DFT results

## NiSi2 (Fm-3m), Ta on Ni's site
RPBE on r2SCAN geometries results
remark: not checked against measurements
dissolution energy of Ta with elemental bulk Ta and Ni as reference states: 2.67 eV

## Ni2Si (Pnma, no. 62), P_i center, most stable site, P takes a site of Si and pushes that atom out, P next to 9 Ni, host Ni/Si displaced off the lattice sites, P taken from PH3 with release of H2
RPBE on rescaled r2SCAN geometries results
remark: not checked against measurements; the lowest interstitial has a host atom off its site, which may take a high barrier to reach; in the undisturbed crystal it would dissolve less, bind to vacancies more strongly and perhaps move faster
heat of solution without zero-point correction: 3.23 eV
solution energy including r2SCAN zero-point energy: 3.08 eV

## HfC (Fm-3m, no. 225), Ga_Hf center, element-rich limits at μ_i = μ_i(pure element) or where a vacancy formation energy reaches zero, other compounds neglected
RPBE on r2SCAN geometries results
remark: not checked against measurements
Ga impurity formation energy in the Hf-rich limit, referenced to bulk Ga: 4.88 eV
Ga impurity formation energy in the C-rich limit, referenced to bulk Ga: 3.76 eV

## Nb atom dissolved interstitially in amorphous Ti37Al27C36, relaxed from the largest voids, site-averaged
RPBE on r2SCAN geometries results
remark: not checked against measurements; a learned potential made the glass; an estimate, as the glass settled further at some sites
E_sol vs. bulk Nb: 0.14 eV

## amorphous MgAl2O4, one H2 molecule, at one cell's lowest site, centred 2.34 Å from the nearest atom of the undisturbed glass, closest contact H to O 2.23 Å
rev-vdW-DF2 on r2SCAN+rVV10 geometries results
remark: not checked against measurements; a learned potential made the glass
energy of solution from the gas phase (negative if energetically favourable): -0.03 eV

## Ag atom dissolved interstitially in amorphous HfO2, charge state 0, ground-state site in each structural model, averaged over models
r2SCAN+rVV10 on r2SCAN geometries results
remark: not checked against measurements; a learned potential made the glass; an electronic state is unsure; the glass settled further in some cells
E_sol vs. bulk Ag: 2.23 eV
E_sol (ref. free Ag atom): -0.94 eV

## an extra Rh atom in amorphous AlN, charge 0, mean over cells' lowest sites
DD-PBE0 on r2SCAN geometries results
remark: not checked against measurements; a learned potential made the glass
E_sol (ref. free Rh atom): -3.17 eV

## Ta4N3 (I4/mmm), Pd on Ta's site, vacancy-ordered rock-salt structure, the lowest of the inequivalent sites
PBEsol on r2SCAN geometries results
remark: not checked against measurements
dissolution energy of Pd with elemental bulk Pd and Ta as reference states: 2.13 eV

## an extra Ag atom in porous organosilicate glass (SiCOH) with two methyl groups to three Si, charge +2, Fermi level at mid-gap, mean over cells' lowest sites
r2SCAN+rVV10 on r2SCAN geometries results
remark: not checked against measurements; the glass is a bond-switching model
E_sol vs. bulk Ag: 5.94 eV
E_sol (ref. free Ag atom): 2.77 eV

## an extra Ir atom in amorphous SnO2, charge -1, Fermi level at mid-gap, mean over cells' lowest sites
r²SCAN results
remark: not checked against measurements; a learned potential made the glass; charge or spin leaves the guest in some cells
E_sol vs. bulk Ir: 2.08 eV
E_sol (ref. free Ir atom): -5.02 eV

## Al3O3N in the amorphous state, one Kr atom, lowest-energy site in one cell, centered 2.48 Å from the nearest atom of the pristine glass, shortest contact Kr–O 2.75 Å
r2SCAN+rVV10 results
remark: not checked against measurements; a learned potential made the glass
energy of solution from the gas phase (negative if energetically favourable): 1.59 eV
ZPE term in the dissolution energy: 0.03 eV

## WSi2 (I4/mmm, no. 139), Ir_W center
PBEsol on r2SCAN geometries results
remark: not checked against measurements; may not be converged with the cell's size
dissolution energy of Ir with elemental bulk Ir and W as reference states: 1.22 eV